We ran RPBE//rev-vdW-DF2 on N2O on the (0001) surface of ruthenium precovered with 9.8 CO species per nm² (in-plane cell area 1.02 nm²) (remark: the same calculation in rev-vdW-DF2 missed its lab check on clean surfaces; an adsorbed state may be short-lived) and found that its weakening of adsorption relative to the clean surface (positive if weaker) is 0.32 eV. When MoCp2Cl2 adsorbed on Mo(110) precovered with 9.1 CO per nm² (in-plane cell area 1.75 nm²) is calculated with r2SCAN+rVV10//rev-vdW-DF2 (remark: the same calculation in rev-vdW-DF2 missed its lab check on clean surfaces; an adsorbed state may be short-lived; it may split as it lands; it binds differently on the clean surface), the weakening of adsorption relative to the clean surface (positive if weaker) is 1.20 eV. When (CH3)2NNH2 on Rh(111) in the presence of preadsorbed Cp (1.9 × 10¹⁴ cm⁻²) (in-plane cell area 1.57 nm²) is calculated with RPBE//rev-vdW-DF2 (remark: the same calculation in rev-vdW-DF2 missed its lab check on clean surfaces; the clean surface's cell may differ in width), the weakening of adsorption relative to the clean surface (positive if weaker) is 0.51 eV. We ran r2SCAN+rVV10//rev-vdW-DF2 on CH2CH2I on EtCp-precovered Ir(111) (1.9 EtCp/nm²) (in-plane cell area 1.61 nm²) (remark: the same calculation in rev-vdW-DF2 missed its lab check on clean surfaces; the clean surface's cell may differ in width) and found that its weakening of adsorption relative to the clean surface (positive if weaker) is 0.34 eV. We ran RPBE//rev-vdW-DF2 on CH2C(CH2)N adsorbed on Ni/Si-terminated NiSi(111) precovered with 2.6 Ni per nm² (1.16 nm² cell) (remark: the same calculation in rev-vdW-DF2 missed its lab check on clean surfaces; the surface itself rearranges) and found that its weakening of adsorption relative to the clean surface (positive if weaker) is 0.83 eV. When Al(CH3)2Cl adsorbed on Al-terminated RuAl(100) precovered with 11.2 CO per nm² (1.07 nm² cell) is calculated with rev-vdW-DF2 (remark: this method missed its lab check on clean surfaces; it binds differently on the clean surface), the weakening of adsorption relative to the clean surface (positive if weaker) is 1.47 eV.